First-principles data

With DD-RSH-CAM, we obtain for SnSi5N8 (Pm, monoclinic) (shear strain of +6.75% between the [010] and [001] directions) (remark: doubtful: differences from other cells or methods may come from unequal k-meshes, smearings or other settings) a calculated band gap of 5.44 eV.
Calculations on HfZrSbAs (P-6m2) with MS2 yield a calculated band gap of 0.00 eV.
Calculations on Hg4BeSe5 (I-4, tetragonal) ((100) plane strained biaxially by +1.6%) with B1WC (remark: doubtful: the run may have ended in a false, metastable or unconverged electronic or spin state) yield a calculated band gap of 0.15 eV.
Calculations on IrFeCaGe2 (C2, monoclinic) with HSE yield a calculated band gap of 0.00 eV.